Calculated properties

In0.5Al0.5As/In0.6875Ga0.3125As0.1875Sb0.8125 on InAs(110) / HSE06 + spin-orbit coupling / conduction band offset Ec(In0.6875Ga0.3125As0.1875Sb0.8125) − Ec(In0.5Al0.5As): 0.223 eV / valence band offset Ev(In0.5Al0.5As) − Ev(In0.6875Ga0.3125As0.1875Sb0.8125): -0.838 eV / calculated band gap of In0.5Al0.5As: 0.816 eV
Mg2SnO4 (P4122) / DD-r2SCANH with spin-orbit coupling / minimum direct energy gap less the fundamental gap with the dielectric-dependent hybrid DD-r²SCANH: 0.09 eV
rhombohedral Hf2Os3Ge (R-3m) / r2SCAN / B0: 245 GPa
cubic Ti6IrGa(221) surface (Pm-3) / PBEsol / workfunction: 3.68 eV
hexagonal Ta2AlC(0001)/hexagonal GaS(0001) interface / r2SCAN+rVV10 (remark: this method failed a lab check: work of separation) / work of interfacial separation: 1.78 J/m²
cubic GaP(110)/tetragonal Ga2AsP(100) [zincblende (110)] interface / r2SCAN+rVV10 / work of interfacial separation: 2.07 J/m² / shortest interfacial contact distance: 2.35 angstrom / interface dipole (ID): 0.0269 eV
rock-salt MgO(100)/tetragonal Cu2HgSiTe4(001) junction / r2SCAN+rVV10 with HSE06 band edges / valence band offset Ev(MgO) − Ev(Cu2HgSiTe4): -2.78 eV / conduction band offset Ec(MgO) − Ec(Cu2HgSiTe4): 3.22 eV
PtSSe on MoTe2 / r2SCAN+rVV10 with HSE06 band edges / conduction band offset Ec(PtSSe) − Ec(MoTe2): -0.123 eV